Compound; Space group; Case; Method; Remark; Calculated E_g [eV]; measured
SrLaZn2Sb2; P-3m1; -; revTPSS; -; 0.00; -
Ag4CdN2; R-3m; -; DFT-HSE06; -; 0.00; -
AsSeCl; P3m1; -; r2SCAN+D4; -; 1.34; -
SnWS2Se2; Cm; -; DFT-HSE06; -; 0.00; -
NbInO2; R-3m; in the VInO2 lattice; vdW-DF-C09; -; 0.00; -
VNbP2; Pmc21; -; DFT-r2SCAN; -; 0.00; -
Hf3Ru; Immm; -; DFT-HSE06; -; 0.00; -
Ca2LaTaO6; C2/m; strained +3.38% in shear between [100] and [010]; OFR2; -; 3.50; -
K2LiYI6; R3; -; GW (G₀W₀@r2SCAN); -; 5.65; -
ordered Mg0.2Zn0.8S; R3m; -; DFT-HSE06; -; 3.45; -
CsRbSrS2O8; R3m; -; DFT-HSE06; -; 7.59; -
ordered CuScS0.5Te1.5; C2; +1.5% (100) biaxial strain, out-of-plane dimension fixed; DFT-HSE06; -; 0.56; -
TaNbCo4B4; Cmmm; -; DFT-HSE06; -; 0.00; -
Be2Zn3SSe4; R3m; at 4 GPa; DFT-HSE06; -; 3.19; -
K4H2ClBr; P2/m; P = 4 GPa; GW (G₀W₀@r2SCAN); -; 7.01; -
BeZnGe2Sb4; I-4; -; DFT-HSE06; -; 0.65; -
B3 beryllium sulfide; -; -; HISS; -; 4.58; band gap = 5.5 eV
BaSr3Cl4I4; I4mm; on the lattice of BaSr3Cl4Br4; DFT-PBEsol; -; 2.41; -
Pt3TeSe5; R3; -; r2SCAN+D3(BJ); -; 0.00; -
CrNiIrPt; Pmmm; -; DFT-HSE06; -; 0.00; -
FeCo4Pd; P3m1; in the FeCo4Ni lattice; DFT-r2SCAN; -; 0.00; -
ordered In0.5Al0.5P0.75As0.25; R3m; +3% (0001) biaxial strain, out-of-plane dimension fixed; DFT-HSE06; -; 1.41; -
MnAg2AuS4; I-42m; -; DFT-r2SCAN; -; 0.00; -
PdRhIn2; Fm-3m; -; DFT-HSE06; -; 0.00; -
Pb2As2STe4; R3m; -; DFT-HSE06; -; 0.22; -
Co4Ti3Fe; Im-3m; -; DFT-PBEsol; -; 0.00; -
ordered BaZr0.5Ti0.5N2; P4mm; +2.4% (001) biaxial strain, out-of-plane dimension fixed; DFT-PBEsol; -; 0.75; -
Ti2Pt2InSb; I-42d; -; DFT-HSE06; -; 1.29; -
InGeSbSe4; R3m; strained +2.25% in shear between [11-20] and [0001]; HLE17; -; 0.15; -
Sc2CS; R3m; +2% (0001) biaxial strain, out-of-plane dimension fixed; DFT (LDA); doubtful: the gap is so narrow that the bands may be crossed or inverted; 0.13; -
Pb6SiO8; F-43m; -; DFT-HSE06; -; 3.20; -
ordered Zr0.25Hf0.75C; Cmmm; in the ZrTa3C4 lattice; DFT (LDA); -; 0.00; -